Q: What does r2SCAN+D3(BJ) give for AsSb3P2 [No. 8] (remark: doubtful)?
A: The energy of mixing from AsP5 and AsSb5 in the Cm structure is 34.93 meV/atom.